Simulation summary

Q: What does r²SCAN+rVV10 give for InSnSb9 in R3m?
A: The volume is 30 Å³ per atom.

Task: estimate the r²SCAN result for CaBi2O4 in C2/c.
Answer: volume 18 Å³ per atom